InGaZnO₄ in the amorphous phase, O atom (bonded to 2 In, 1 Ga and 1 Zn; 2.73 Å from the defect) at an O vacancy (charge 0; the missing O was bonded to 1 In, 2 Ga and 1 Zn; nearest metals Ga at 1.5 Å, Ga at 1.7 Å, Zn at 2.2 Å, In at 2.4 Å and Ga at 3.5 Å)
functional: LAK on r²SCAN geometries
remark: such values missed their lab check; a learned potential made the glass
quadrupole coupling C_Q of ¹⁷O: -1.82 MHz